formula & space group & case & method & remark & surface formation energy [J/m2] \\
\hline
lutetium niobate (110) & I4$_{1}$/amd & 5.0 Å slab & PET-OMAD-S (machine-learned potential) & - & 0.45 \\
Co$_{2}$AlSi$_{2}$ (0001) & P-3m1 & 13.9 Å slab & PBEsol & doubtful: it includes the strain energy of another functional's geometry & 1.86 \\
CoNi$_{2}$Si$_{6}$ (100) & Immm & 5.7 Å slab & r2SCAN+rVV10 & - & 1.94 \\
CsSbO2 & C2/c & (001) surface, 7.1 Å film & BLYP+D3 & - & 0.38 \\
RuCu (10-10) & R-3m & 5.3 Å slab & PBEsol & - & 2.52 \\
ZrNiSi2 & Pmn21 & (100) surface, 3.8 Å film & PBE & doubtful: it includes the strain energy of another functional's geometry & 1.42 \\
CaTlScN$_{2}$ (11-20) & R3m & 5.1 Å slab & PBEsol & - & 1.44 \\
YAlSi (100) & Cmcm & 4.0 Å slab & MACE-MPA-0 (machine-learned potential) & - & 1.19 \\